Simulation summary

OH-terminated amorphous SiO2 (4.1 OH nm⁻²), reaction O-H* + MoO2Cl2 → O-MoO2Cl* + HCl at a full inhibitor layer of butylphosphonic acid (bound by BuPO3H2 + OH* → PC4H10O3* + H2O; 3.4 per nm²), slab cell with a surface area of 1.45 nm² by ωB97M-V//r2SCAN+rVV10 (remark: not checked against measurements; one patch of a glass that a learned potential made; the slab has a lower form) → reaction energy from the separated reactants to the adsorbed products 0.80 eV
hydroxylated monoclinic ZrO2(-111) with 4.5 bridging OH nm⁻², reaction MoCl5 → MoCl4* + Cl* at a full inhibitor layer of butylphosphonic acid (bound by BuPO3H2 + OH* → PC4H10O3* + H2O; 4.5 per nm²), less one molecule per cell,, slab cell with a surface area of 1.33 nm² by r2SCAN+rVV10 (remark: not checked against measurements; a product has no bond to the surface, and might desorb; a surface atom is drawn up, over an unknown barrier; the reference layer relaxed to a lower form) → reaction energy from the separated reactants to the adsorbed products -1.60 eV
clean ruthenium (0001) surface, reaction MoO2Cl2 → MoOCl2* + O* at a full inhibitor layer of butanethiol (bound by BuSH → C4H9S* + ½ H2; 5.7 per nm²), less one molecule per cell,, slab cell with a surface area of 1.57 nm² by r2SCAN+rVV10 (remark: not checked against measurements; the inhibitors move aside, over an unknown barrier) → reaction energy from the separated reactants to the adsorbed products -2.07 eV
the reaction CH3OH* → CH3O* + H* on Ni(111) by r2SCAN+rVV10//rev-vdW-DF2 (remark: not checked against measurements) → Δ_rE for separately adsorbed species -0.82 eV
dissociation of adsorbed SiBrI3 into SiI3* and Br* on Si-terminated t-MoSi2(112) (tetragonal) by rev-vdW-DF2 (remark: not checked against measurements) → Δ_rE for separately adsorbed species -1.57 eV
AlN(0001) with three NH2 and one NH3 per four surface Al atoms, reaction N-H* + butanal → N-(butanal·H)*, slab cell with a surface area of 1.00 nm² by HSE06-D3(BJ)//r2SCAN+rVV10 (remark: not checked against measurements; the polar slab has an unscreened field) → reaction energy from the separated reactants to the adsorbed products -0.05 eV
OH-terminated amorphous HfO2 (6.7 OH nm⁻²), reaction [C4H9S]* + HfCp2Cl2 → Cl* + [C4H9S]Hf(C5H5)2Cl (HfCp2Cl2 = dichlorobis(cyclopentadienyl)hafnium) at a full inhibitor layer of butanethiol (bound by BuSH + OH* → C4H9S* + H2O; 3.3 per nm²), less one molecule per cell,, slab cell with a surface area of 1.19 nm² by optB88-vdW//r2SCAN+rVV10 (remark: not checked against measurements; in the adsorbed product the ligand only bridges to the surface; one patch of a glass that a learned potential made) → reaction energy from the separated reactants to the adsorbed products -0.48 eV
dimerized Si(100)-(2×1) surface saturated with one Cl atom per dimer atom, reaction SiHCl3 → SiHCl2* + Cl* (opening one of the surface's Si-Si bonds), slab cell with a surface area of 1.18 nm² by HSE06-D3(BJ)//r2SCAN+rVV10 (remark: not checked against measurements) → reaction energy from the separated reactants to the adsorbed products 1.62 eV
Cu native-oxide surrogate, Cu2O(100) with 5.6 bridging OH per square nanometer, reaction HfCpCl3 → Hf(C5H5)Cl2* + Cl* (with one of the surface's OH pulled off it and onto the Hf, so that the unit has no bond to the surface; HfCpCl3 = trichloro(cyclopentadienyl)hafnium), slab cell with a surface area of 1.43 nm² by rev-vdW-DF2//r2SCAN+rVV10 (remark: not checked against measurements; a product has no bond to the surface, and might desorb) → reaction energy from the separated reactants to the adsorbed products -1.19 eV
clean cobalt (0001) surface, reaction Ru(tmm)(CO)3 → Ru(tmm)(CO)2* + CO* (Ru(tmm)(CO)3 = tricarbonyl(trimethylenemethane)ruthenium), slab cell with a surface area of 0.84 nm² by RPBE//r2SCAN+rVV10 (remark: not checked against measurements) → reaction energy from the separated reactants to the adsorbed products -0.33 eV
reaction C2* → 2 C* on Ru/Si-terminated CsCl-type RuSi(110) by rev-vdW-DF2 (remark: not checked against measurements) → Δ_rE for separately adsorbed species 0.04 eV
the reaction CH2CN* → CHCN* + H* on Si-terminated NiSi2(111) by optB88-vdW//rev-vdW-DF2 (remark: not checked against measurements) → Δ_rE for separately adsorbed species 0.28 eV
dissociation of adsorbed SiO into adsorbed O and Si on Mo(111) by rev-vdW-DF2 (remark: not checked against measurements) → Δ_rE for separately adsorbed species -0.41 eV
reaction RhO(cod)* → Rh(cod)* + O* on Rh(111), cod: 1,5-cyclooctadiene by RPBE//rev-vdW-DF2 (remark: this method puts whole depositions too far uphill) → Δ_rE for separately adsorbed species -0.20 eV
CH3C(CH)NC(CH3)(O)O* fragmentation step giving CH3C(CH)N* + CH3C(O)O* on an Cu(111) slab by optB88-vdW//rev-vdW-DF2 (remark: not checked against measurements) → Δ_rE for separately adsorbed species -0.71 eV
otherwise H-terminated 4H-SiC(0001) with bilayer steps, reaction H(g) + CH3* → CH4(g) (abstraction by a radical) at a surface C atom at a step's edge, H* on an C next to the site, 2.62 nm² cell by rev-vdW-DF2//r2SCAN+rVV10 (remark: not checked against measurements) → reaction energy from separated reactants to separated products -1.43 eV
CH3NH2* → CH3* + NH2* on Al/Ir-terminated IrAl(110) by optB88-vdW//rev-vdW-DF2 (remark: not checked against measurements) → Δ_rE for separately adsorbed species -0.05 eV
reaction Ru(Me-amd)(CO)* → Ru(Me-amd)* + CO* on Al-terminated RuAl(100), Me-amd: N,N'-dimethylacetamidinate by rev-vdW-DF2 (remark: this method puts whole depositions too far uphill) → Δ_rE for separately adsorbed species 2.31 eV
clean tungsten (110) surface, reaction pyridine → C5H4N* + H* (by C-H scission), slab cell with a surface area of 1.13 nm² by optB88-vdW//r2SCAN+rVV10 (remark: not checked against measurements) → reaction energy from the separated reactants to the adsorbed products -2.83 eV
Si32C16O48H32 model of organosilicate glass (SiCOH) in which one bridge in four is CH2, reaction Si-O + HCl → Si-Cl + H-O of one molecule with one Si-O bond, cleavage of one 1.63 Å bond chosen for a low-lying product, between an attacked Si bonded to 3 O and 1 C and a leaving O bridging 2 Si at an angle of 148° by r2SCAN+rVV10 (remark: this method missed its lab check on reaction energies; the glass is a bond-switching model) → reaction energy relative to the gas-phase molecule and the pristine glass (negative = exothermic) 0.07 eV
CH3NCCH2* → CH3N* + CH2C* on Al/Ni-terminated NiAl(110) by r2SCAN+rVV10//rev-vdW-DF2 (remark: not checked against measurements) → Δ_rE for separately adsorbed species -0.04 eV
SiH4* + Br* → SiH3* + HBr* on Si-terminated NbSi2(10-12) by optB88-vdW//rev-vdW-DF2 (remark: not checked against measurements) → Δ_rE for separately adsorbed species 1.13 eV
clean Si0.5Ge0.5(001)-(2×1) strained to Si (−2.0%), reaction Al (adatom) + Si (top layer) → Al (top layer) + Si (adatom) (an adatom's exchange into the top layer), lateral cell area of 2.36 nm² by rev-vdW-DF2//r2SCAN+rVV10 (remark: not checked against measurements; one random arrangement of the alloy) → energy of reaction 0.46 eV, ΔE_r to the product at the lowest-energy site found 0.34 eV
the reaction PtCl2(CO)* → PtCl(CO)* + Cl* on Si-terminated PtSi(011) (axes b < a < c) by r2SCAN+rVV10//rev-vdW-DF2 (remark: this method puts whole depositions too far uphill) → Δ_rE for separately adsorbed species -1.40 eV